Simulation summary

* initially clean Al(110) with 1.1 O atoms added per nm², recoil ejection of O from the surface, one trajectory with 9.075 eV imparted along the outward normal to the topmost atom, O, held to the surface by 3 O-Al bonds, 0.90 nm² surface cell at 0 K: r2SCAN molecular dynamics kinetic energy of O along the surface normal at t = 64.16 fs 0.64 eV, kinetic energy of O along the surface normal at t = 82.97 fs 0.47 eV